Computed values

Compound, Case, Functional, Remark, Result
bare tungsten(110), "reaction RuCp2 → Ru(C5H5)* + C5H5* (RuCp2 = bis(cyclopentadienyl)ruthenium), 1.13 nm² periodic slab model", r2SCAN+rVV10, not checked against measurements, E(adsorbed products) − E(separated reactants) -4.98 eV
CHCHO* fragmentation step giving HCO* + CH* on an Ru(101̄1) slab, -, r2SCAN+rVV10//rev-vdW-DF2, not checked against measurements, reaction energy with each species adsorbed separately -0.97 eV